DFT results

* RuDy2Tb (space group Pnma): Meep, on r2SCAN contrast of the reticle's dense line/space pattern 94.1 %, mask's best-focus shift between two pitches 13.0 nm
* Sc2PtO4 (space group I4/mmm): r2SCAN magnetization M 0.00 Bohr magnetons per atom